Calculated properties

Within r²SCAN with HSE06 band edges, a Mn interstitial defect in 4H-CSi (each chemical potential set to the energy per atom of the pure element) (remark: a lower state may be missing; not checked against measurements) is found to have an E_form (EF at midgap) of 5.00 eV and a most stable charge state with the Fermi level at midgap of 1 e.
Within r²SCAN with HSE06 band edges, a K interstitial defect in cubic O₃Y₂ (each chemical potential set to the energy per atom of the pure element) (remark: a lower state may be missing; not checked against measurements) is found to have an E_form (EF at midgap) of 2.37 eV and a most stable charge state with the Fermi level at midgap of 1 e.